Simulation summary

RPBE ΔSCF on r²SCAN+rVV10 geometries run on adsorbate-free (111) surface of CoSi2 with Si/Co/Si as its top three atomic layers, surface Co atom (bonded to H and 7 Si; 0.5 Å below the adsorbate-free surface's top heavy atom; one of 2 alike) beside reacted trisilylamine (split into H7NSi3 (on Co and Si), H (on Co) and H (on Co and Si)), θ = 0.91 nm⁻² (remark: its lab check passed, but had no case like this; its calibration, in a metal, may not carry over; other products may be lower) finished: EB(Co 2p3/2) (EF = 0, calibrated to one experimental line) = 778.58 eV